Calculated properties

formula & symmetry & method & result & lab value \\
\hline
LiAu3 & Pm-3m & r²SCAN & phonon-limited resistivity at 300 K along the best direction in r2SCAN 8.19 μΩ cm; ratio of the highest to the lowest resistivity by direction in r2SCAN 1; phonon-limited resistivity at 77 K by Ziman's formula in r2SCAN 1.71 μΩ cm; rise of the phonon-limited resistivity with temperature at 300 K in r2SCAN 0.35 % per K; Drude lifetime of the electrons at 300 K 13.7 fs; plasma energy in r2SCAN 6.60 eV & - \\
Ti$_4$InC$_3$ & R$\bar{3}$m & GGA-PBEsol & resistivity at 300 K of a square wire 8 nm wide 30.4 μΩ cm & - \\
YbTiN2 & R-3m & r²SCAN & shear modulus 161.5 GPa; Young's modulus 389 GPa & - \\
Ru$_2$B$_3$ & P6$_3$/mmc & r²SCAN & resistivity at 300 K of a square wire 8 nm wide in r2SCAN 13.4 μΩ cm & - \\
Y$_2$ReTc$_3$ & P6$_3$/mmc & GGA-PBEsol & density 10.14 g/cm³; states at Fermi level 1.12 per eV per atom & - \\
CuAuCl$_4$ & C2/c & r²SCAN & mean electron effective mass 1.01 electron masses & - \\
forsterite (Mg2SiO4) & Pnma & HSE06, of the electrons alone, at long wavelengths & birefringence 0.032; refractive index 1.637 & size of the birefringence 0.035 (forsterite, at 589 nm), refractive index 1.65 (orthorhombic, at 589 nm) \\
AgAuBr$_2$Cl$_2$ & C2/c & r²SCAN & hole mass in the heaviest direction 10.1 mₑ; holes' distance to the next band at their edge 0.34 eV; electrons' least distance to the next band, among the states near their edge 0.30 eV; holes' least distance to the next band, among the states near their edge 0.02 eV; mean electron mass within the layers in r2SCAN 1.46 mₑ & - \\
CsCu3S2 & P-3m1 & DD-r2SCANH with spin-orbit coupling & theoretical band gap 3.04 eV & - \\
Sc$_3$SbO$_7$ & R$\bar{3}$c & r²SCAN & volume 12.2 Å³ per atom & - \\
Ca$_3$Pd$_7$B$_2$ & R$\bar{3}$m & r²SCAN & net magnetic moment 0.00 μB per atom & - \\
Ba$_3$CaMoO$_7$ & P2/m & r2SCAN with independent particles and HSE06's gap & electronic permittivity by independent particles 4.41; Abbe number 17.2; spread of the onset of absorption between polarisations 0.07 eV; limiting solar efficiency of a film 500 nm thick 2.3 %; absorption coefficient at 589 nm 0.00 per μm & - \\